DFT results

crystal & space group & case & functional & remark & result & experiment \\
\hline
indium (In) & I-43d, cubic & (0 0 1) slab, 9.0 Å film & r2SCAN+rVV10 & - & work function φ 3.95 eV & In (tetragonal, In type, I4/mmm): work function 4.08 eV \\
TaW2 & - & (001) thin film, about 14 Å thick ({110} on the underlying cubic axes) & AM05 & - & work function φ 4.47 eV & - \\
MoIr & P-6m2 & (11-20) surface, 6.9 Å film & SCAN & - & electronic density of states near the Fermi level (within about 0.2 eV) 1.026 states/eV per atom & - \\
WMo3N4 & P-6m2 & neutral N vacancy (next to 6 Mo), 32-atom cell & r2SCAN & - & electronic density of states near the Fermi level (within about 0.4 eV) 0.391 states/eV per atom & - \\
NaMgBO3 & C2/c, monoclinic & lithium atom occupying a sodium lattice site, 1 in 6 & PBEsol & - & calculated largest eigenvalue gap in the neighborhood of the Fermi level 3.769 eV; calculated gap between the highest occupied and lowest unoccupied levels 3.769 eV & - \\
GaAlO3 & R32, rhombohedral & neutral gallium vacancy, 40-atom cell, from the pure elements & PBE & - & formation enthalpy 8.33 eV & - \\
chalcopyrite NaPN2 & - & (1 1 0) slab, 10.5 Å film & r2SCAN & - & ionization potential 5.44 eV & - \\
MnP-type palladium monosilicide & Pnma, orthorhombic & neutral silicon vacancy, 32-atom cell & PBEsol & - & electronic density of states near the Fermi level (within about 0.4 eV) 0.252 states/eV per atom & - \\
AlInGa2Zn2O8 & C2/m, monoclinic & - & r2SCAN+D4 & - & me* 0.27 m_e & - \\
Ga2AlP3 & P-1 & neutral P vacancy (next to 3 Ga and 1 P), 24-atom cell & PBE & - & mean outward NN displacement Δr around the defect -0.102 Å; maximum change in position of a host atom 0.370 Å & - \\
cementite (iron carbide) & - & (1 0 0) slab, 7.5 Å film & PBE & - & electronic density of states near the Fermi level (within about 0.2 eV) 0.909 states/eV per atom; electron spin polarization in an energy window around EF -37.47 %; largest atomic spin magnetic moment 2.569 μ_B & - \\
WSSe & - & neutral selenium vacancy (site 3 of 3) in a sheet, 27-atom cell, from the pure elements & PBEsol & doubtful: it includes the strain energy of another functional's geometry & formation enthalpy 2.81 eV & - \\
BaCdO2 & P4/mmm, tetragonal & - & MACE-MPA-0 (machine-learned potential) & - & Debye temperature from elastic constants 293.2 K & - \\
BaSrMn2O6 & P-6m2 & - & PBE & not the ground state & me* 0.77 m_e & - \\
Ti3GaAl2 & - & (001) thin film, about 14 Å thick ({101} on the underlying tetragonal axes), with Sn for the outermost Al & rev-vdW-DF2 & - & work function φ 4.42 eV & - \\
sodium ferrite (NaFeO2) & C2/m, monoclinic & nickel atom occupying an iron lattice site, 1 in 8 & PBEsol & doubtful: the moment doesn't fit the electron count, so bands are partly filled on this k-mesh & total magnetization of the cell 4.125 μ_B; largest atomic spin magnetic moment 3.347 μ_B & - \\
Cs2PtCl3F3 & Fmm2 & - & LDA & doubtful & me* 0.80 m_e & - \\
Sc8AlGaN10 & R-3m, rhombohedral & - & r2SCAN & - & hole conductivity effective mass (directional harmonic mean) 0.553 m_e & - \\
AgCu7PbN3 & Cm & middle pair & PBEsol & doubtful: the cells may differ in a second way, such as a distortion that only some of them made, so their differences needn't come from the stated change & d_min(Pb–Pb) 3.385 Å & - \\
silver bismuth disulfide (AgBiS2) & R-3m, rhombohedral & (11-20) slab, 8.3 Å film & HSE06 & - & E_vac − E_CBM 3.17 eV & - \\
NiClBr & R3m & sheet, 1 layer & PBE+D3(BJ) & - & largest atomic spin magnetic moment 1.443 μ_B & - \\
NbNiSi & P4_2/mmc, tetragonal & (1 0 1) slab, 6.6 Å film & AM05 & doubtful: it includes the strain energy of another functional's geometry & E_surf 1.86 J/m^2 & - \\
CuZnAsBr & R3m, rhombohedral & two-dimensional structure, 1 layer & PBE+D3(BJ) & - & ΔEf -0.10 eV atom⁻¹ & - \\
Mg2CdZnO4 & P4/mmm, tetragonal & phosphorus atom occupying an oxygen lattice site (next to 2 Cd and 4 Mg), 1 in 16 & LDA & doubtful & total magnetization of the cell 0.006 μ_B; largest atomic spin magnetic moment 0.001 μ_B & - \\